Simulation summary

the reaction CH3N(C)CH2* + O* → CH3N(C)CH* + OH* on Ni(111) by rev-vdW-DF2 (remark: not checked against measurements) → reaction energy relative to isolated adsorbed species, without coadsorbate interactions 0.32 eV
clean Mo(110) surface, reaction [O]* + MoO2(acac)2 → acac* + [O]MoO2(acac) (MoO2(acac)2 = bis(acetylacetonato)dioxomolybdenum) at a full inhibitor layer of acetic acid (bound by AcOH → C2H3O* + O* + ½ H2; 3.9 per nm²), slab cell with a surface area of 1.54 nm² by rev-vdW-DF2//r²SCAN+rVV10 (remark: not checked against measurements) → net reaction energy with reactants and products at infinite separation 2.83 eV
amorphous SiO2 with 4.1 OH/nm², reaction [C2H2N3]* + MoO2Cl2 → Cl* + [C2H2N3]MoO2Cl at a full inhibitor layer of 1,2,4-triazole (bound by triazole + OH* → C2H2N3* + H2O; 3.4 per nm²), 10 Pa gas pressure, 1.45 nm² cell by transition-state theory on optB88-vdW//r²SCAN+rVV10 (remark: not checked against measurements; from a constrained structure, not a true saddle; one patch of a glass that a learned potential made; the slab has a lower form; with estimated vibrations) → Arrhenius activation energy of the reaction from the adsorbed state at 400 °C 1.74 eV, log10 of the surface reaction rate constant relative to the adsorbed state, k in s⁻¹, T = 400 °C 0.2, log10 of the backward rate constant (s⁻¹) at 400 °C 5.8, base-10 logarithm of the reactive sticking coefficient, 400 °C -9.9
otherwise H-terminated Si(001)-(2×1) with rebonded SB steps, reaction Si2H6(g) → SiH3* + SiH3* (dissociative adsorption) at two neighbouring rebonded atoms at a step's foot (bare Ge and bare Ge), lateral cell area of 4.73 nm² by r²SCAN+rVV10 (remark: not checked against measurements) → adsorption energy before reaction (negative if bound) -0.44 eV, reaction energy ΔE, separated reactants → product -2.35 eV
GaAs (F-43m) with S on 3.12% of the As sites (6.9×10²⁰ cm⁻³), periodic array of neutral dopants, at the undoped r2SCAN lattice, no spin-orbit coupling by LAK on r²SCAN geometries (remark: not checked against measurements) → impurity potential seen by electrons 0.42 eV from EC at a crystal momentum transfer of 0.96 Å⁻¹ (rms matrix element × V_cell) 110 eV Å³
the reaction SiH2N(C(CH3)(NCH3))(CH3)* → SiHN(C(CH3)(NCH3))(CH3)* + H* on Ru/Si-terminated CsCl-type RuSi(110) by harmonic transition-state theory on rev-vdW-DF2 (remark: this method missed its lab check on barriers) → log10(kf/s⁻¹) at 200 °C 9.3, log10(kf/s⁻¹) at 300 °C 10.1, log10(kf/s⁻¹) at 400 °C 10.6, log₁₀(k_−1/s⁻¹), reverse step, per site with θ = 1 for each reacting adsorbate, T = 300 °C 11.0
low-density amorphous InGaZnO4 (4.75 g/cm³), O atom (bonded to 2 In and 1 Ga; 3.07 Å from the defect) at interstitial H (charge -1; as a hydroxyl; nearest metals In at 2.5 Å, Zn at 2.5 Å, In at 2.8 Å, Ga at 2.9 Å and In at 3.0 Å) by LAK on r²SCAN geometries (remark: such values missed their lab check; a learned potential made the glass; metals trap two of the electrons, and in HSE06 such forms are almost never as stable as charge +1) → ¹⁷O quadrupole coupling constant (C_Q) 5.65 MHz
a-GaZnO (Ga:Zn = 1:2), O atom (bonded to 1 Ga and 2 Zn; 2.94 Å from the defect) at an O vacancy (charge 0; the missing O was bonded to 1 Ga and 2 Zn; nearest metals Zn at 1.4 Å, Ga at 1.5 Å, Zn at 2.2 Å, Ga at 3.2 Å and Ga at 3.5 Å) by DFT-r2SCAN (remark: such values missed their lab check; a learned potential made the glass; the sign means little, as η is near 1) → ¹⁷O quadrupole coupling constant (C_Q) -4.01 MHz, electric field gradient asymmetry parameter 0.96
gaseous GaCl2(OPh), name: dichloro(phenoxo)gallium by binary-encounter-Bethe (BEB) theory on Hartree-Fock orbitals with an ωB97M-V threshold (remark: not checked against measurements) → total ionisation cross section σ_ion for 10 eV electrons 0.341 Å², total ionisation cross section σ_ion for 12 eV electrons 1.04 Å², total ionisation cross section σ_ion for 15 eV electrons 2.85 Å², total ionisation cross section σ_ion for 20 eV electrons 7.32 Å², total ionisation cross section σ_ion for 30 eV electrons 14.0 Å², total ionisation cross section σ_ion for 50 eV electrons 20.0 Å²
surface-bound NH3 on aluminum-terminated Al3Ti(110) by rev-vdW-DF2 (remark: this method missed its lab check on binding energies) → ΔG_ads (harmonic approximation, 200 °C, 10 Pa) 0.25 eV, ΔG_ads (harmonic approximation, 300 °C, 10 Pa) 0.46 eV, ΔG_ads (harmonic approximation, 400 °C, 10 Pa) 0.66 eV
a 3-atom Au cluster on bare GaN(10-10), lowest heaped or upright form by r²SCAN+rVV10 → shortest Au-Au distance in the cluster 2.55 Å, d_min(N_surf) 2.18 Å, sum of the Bader charges of the cluster atoms -0.24 e, Hirshfeld-partitioned net spin moment on the supported cluster 0.7 μ_B, energy to detach the cluster from the support with its shape held frozen (positive if bound) 4.30 eV
clean Ru(0001) surface, MoO2Cl2 adsorbed on a full inhibitor layer of butanal (bound by butanal → C4H7O* + ½ H2; 3.8 per nm²), less one molecule per cell,, 10 Pa gas pressure, 1.57 nm² cell by transition-state theory on rev-vdW-DF2//r²SCAN+rVV10 (remark: not checked against measurements; with estimated vibrations) → log₁₀ of the equilibrium fractional surface coverage of the undissociated molecule at 400 °C, reactions excluded 0.0
SiO2 on (001) silicon (model 2), Si atom (bonded to 1 H at 1.50 Å, 2 O at 1.64 Å and 1 Si at 2.28 Å; bonded to the added H; 0.4 Å into the amorphous SiO2 from the interface) at interstitial H (charge 0; spin moment 1 μB; 0.1 Å into the Si from the interface) in a stack by r²SCAN ΔSCF on HSE06 geometries (remark: atoms' shifts narrowly missed their lab check; one small model of the interface; the mean of any spin-split line; the frozen core made Si's shifts 12% too large in test molecules; includes this model's interface dipole) → Si 2p binding energy minus its mean over interior atoms of the silicon without the defect 1.92 eV
CH4 adsorbed on monolayer WSe2 (freestanding), adsorbed as the whole molecule, 0.66 per square nanometre by r²SCAN+rVV10 → closest nonbonded contact between adsorbate H and surface Se 3.44 Å, largest change in d(C–H) from the free to the adsorbed molecule 0.002 Å
gas-phase silylation CoCp2 + SiH4 → Co(SiH3)Cp + CpH by PBE0-D3(BJ)//ωB97X-D3(BJ) (remark: not checked against measurements) → 298 K reaction enthalpy 125.8 kJ mol⁻¹
short-circuited ZrB2/wz-GaN/ZrB2 heterostructure (B-terminated electrodes, all layers (0001)-oriented), 8-cation-layer film, ZrB2 (AlB2 structure) strained to the film lattice, abrupt monodomain model, polarization pointing from the first layer to the last by r²SCAN+rVV10 (remark: not checked against measurements) → DOS at the Fermi level in cation layer 1 0.0098 per eV per cation, DOS at the Fermi level in cation layer 2 0.00067 per eV per cation, DOS at the Fermi level in cation layer 3 5.7e-05 per eV per cation, DOS at the Fermi level in cation layer 4 9.6e-06 per eV per cation, DOS at the Fermi level in cation layer 5 4.4e-05 per eV per cation, DOS at the Fermi level in cation layer 6 0.00029 per eV per cation
clean Cu(111) surface, reaction [C4H9O3P]H* + Hf(NEtMe)4 → [C4H9O3P]Hf(NEtMe)3* + HNEtMe (Hf(NEtMe)4 = tetrakis(ethylmethylamido)hafnium) at a full inhibitor layer of butylphosphonic acid (bound by BuPO3H2 → PC4H10O3* + ½ H2; 5.4 per nm²), less one molecule per cell,, slab cell with a surface area of 1.48 nm² by r²SCAN+rVV10 (remark: an unconfirmed saddle; the reference layer relaxed to a lower form) → transition-state Bader charge of the reacting O atom -1.56 e, transition-state Bader charge of the reacting H atom 0.45 e, transition-state Bader charge of the reacting Hf atom 2.41 e, transition-state Bader charge of the reacting N atom -1.19 e
reaction Ni(CH3CH(CH3)NC(CH3)NC(CH3)CH3)* → Ni* + CH3CH(CH3)NC(CH3)NC(CH3)CH3* on Ni-terminated δ-Ni2Si(100) (axes b < a < c) by RPBE//rev-vdW-DF2 → forward barrier Ea,fwd, referenced to the adsorbed reactant 0.35 eV
dissociation of adsorbed SiH2OH into adsorbed SiH2 and OH on the Si-terminated Mo3Si(110) surface by r²SCAN+rVV10//rev-vdW-DF2 (remark: not checked against measurements) → reaction energy relative to isolated adsorbed species, without coadsorbate interactions 0.25 eV
native oxide of molybdenum, modeled as amorphous MoO3 with 4.1 OH per nm², reaction Hf(NMe2)4 → Hf(NMe2)3* + NMe2* (Hf(NMe2)4 = tetrakis(dimethylamido)hafnium) at a full inhibitor layer of aniline (bound by aniline + OH* → C6H6N* + H2O; 2.7 per nm²), 10 Pa gas pressure, 1.46 nm² cell by transition-state theory on optB88-vdW//r²SCAN+rVV10 (remark: not checked against measurements; a structure isn't fully relaxed; from a constrained structure, not a true saddle; its electronic state is in doubt; one patch of a glass that a learned potential made; the product can fall back, so it assumes a further step that takes 1 s; with estimated vibrations) → log₁₀ of the net reaction rate per surface site (s⁻¹) at 150 °C, side reactions ignored -0.6, log₁₀ of the net reaction rate per surface site (s⁻¹) at 250 °C, side reactions ignored -0.4, log₁₀ of the net reaction rate per surface site (s⁻¹) at 350 °C, side reactions ignored -1.3
TiSi2(001) (Strukturbericht C54, clean surface), surface Ti atom (bonded to 8 Si, and to C of the adsorbate; level with the adsorbate-free surface's top heavy atom; one of 2 alike) beside intact adsorbed C2H4, surface coverage 0.64 nm⁻² by r²SCAN+rVV10 (remark: the thin slab distorts; the surface is metastable, as it has a lower form) → d_min(Ti–Si) 2.53 Å, distance from Ti to its farthest bonded Si neighbor 3.05 Å, r(Ti_surf–C_ads) 2.75 Å
formation of [VOF4]²⁻ from [VOF3(H2O)]⁻ and F⁻ with loss of H2O in aqueous solution by ωB97M-V/C-PCM//B3LYP-D4 with no outer waters (remark: the same calculation in ωB97M-V/SMD missed its lab check) → common logarithm of the equilibrium binding constant at 25 °C 10.8
single-layer ZrS2 stacked on single-layer GaSe in the parallel AbbA BcA arrangement, site order bottom to top, uppercase = anion, coherently strained layers by HSE06 on r²SCAN+rVV10 geometries (remark: not checked against measurements) → valence band maximum with respect to the top-side vacuum level, at 0.17 of the Γ→K distance -6.300 eV, layer 1 contribution to the VBM (layers counted from the bottom) 91 %, layer 2 contribution to the VBM (layers counted from the bottom) 9 %, conduction band edge at M with respect to the vacuum level above the slab -5.048 eV, share of the CBM partial charge density in layer 1 from the bottom 1 %, share of the CBM partial charge density in layer 2 from the bottom 99 %
a-InGaO (In:Ga = 3:1), In atom (neighbours O at 2.03, 2.08, 2.11, 2.12 and 2.31 Å; nearest metal In at 3.19 Å; 2.42 Å from the defect) at an O vacancy (charge +2; the missing O was bonded to 4 In; nearest metals In at 2.4 Å, In at 2.5 Å, In at 2.6 Å, In at 3.1 Å and In at 3.2 Å) by r²SCAN ΔSCF (remark: not checked against measurements; a learned potential made the glass; includes a lasting rearrangement of the glass; without the cell's charged background, about 0.2 eV higher per unit of positive charge) → In 3d core-level binding energy shift relative to the In average in the defect-free film -0.03 eV
a-InZnO (In:Zn = 2:1), O atom (bonded to 2 In and 2 Zn; 3.55 Å from the defect) at an O vacancy holding one H (charge +1; as H on metal; the missing O was bonded to 2 In and 2 Zn; nearest metals In at 2.1 Å, Zn at 2.2 Å, Zn at 2.6 Å, In at 2.6 Å and Zn at 3.3 Å) by DFT-r2SCAN (remark: not checked against measurements; a learned potential made the glass; without the cell's charged background, about 0.2 eV higher per unit of positive charge; with the core hole its sign may differ) → O 1s binding energy shift without final-state effects, relative to the O average in the defect-free film -0.20 eV, initial-state ΔBE(O 1s) vs. the same atom without the defect 0.17 eV
AlN (wurtzite), Ca content 8.33% and Hf content 8.33% of cation sites, (0001) film, +3% biaxial strain, one Al40Ca4Hf4N48 SQS by DFT-r2SCAN (remark: not checked against measurements) → c-axis longitudinal speed of sound under open-circuit conditions 8.41 km/s
Ir(hfac) adsorbed on Ir(211), hfac: hexafluoroacetylacetonate by rev-vdW-DF2 → shortest adsorbate-surface Ir-Ir bond length 2.53 Å, minimum adsorbate–surface C–Ir distance 2.12 Å, minimum adsorbate–surface O–Ir distance 2.05 Å, length of the Ir–O bond in the adsorbed state 1.98 Å, longest intra-adsorbate O-C bond length 1.36 Å, r_max(C–C), adsorbate-internal bonds 1.54 Å
gas-phase reaction GaCl2(OiPr) → GaCl2 + OiPr by a collision-limit estimate on ωB97M(2)//PBE0-D3(BJ) (remark: not checked against measurements) → upper-limit estimate of log10(k∞ / s⁻¹) at T = 200 °C -22.0, upper-limit estimate of log10(k∞ / s⁻¹) at T = 300 °C -14.8, upper-limit estimate of log10(k∞ / s⁻¹) at T = 400 °C -9.7
monoclinic HfO2 (P21/c), Te on O's site, in its lowest form at each charge by DFT-HSE06 (remark: not checked against measurements) → lowest principal elastic dipole moment at charge 0 (positive sign: defect expands the lattice) 6.1 eV, second-largest principal component of the elastic dipole tensor for charge state 0 (positive if the defect expands the lattice) 19.1 eV, highest principal component of the elastic dipole tensor, P_max (charge state 0, positive for expansion of the host) 41.3 eV
gas-phase reaction AlMe2Cl(OMe2) → AlMe2Cl + Me2O by a collision-limit estimate on PBE0-D3(BJ) (remark: not checked against measurements) → upper-limit estimate of log10(k∞ / s⁻¹) at T = 200 °C 8.2, upper-limit estimate of log10(k∞ / s⁻¹) at T = 300 °C 9.9, upper-limit estimate of log10(k∞ / s⁻¹) at T = 400 °C 11.1
wurtzite ZnO (P63mc), Nb on Zn's site, charge +3, atom: Zn with 3 O at 1.90 Å, 5.4 Å from the defect by DFT-r2SCAN → ground-state q_Bader(Zn) 1.23 e, change in Zn Bader charge relative to the perfect crystal -0.04 e
zinc blende ZnO with Mg on 66.7% of the cation sites, stress-free, one quasi-random Mg32Zn16O48 cell by DFT-PBEsol (remark: not checked against measurements) → a-axis length 4.561 Å